Calculated properties

Formula & Symmetry & Method & Formation energy [eV per atom] \\
\hline
LaY2Ag intermetallic & P4mm & r2SCAN & -0.12 \\